Computed values

NaSiH3 (Pnma) was studied in DFT-r2SCAN, where its average QTAIM charge of Na equals 0.87 e, its average QTAIM charge of Si equals 1.36 e and its average QTAIM charge of H equals -0.75 e.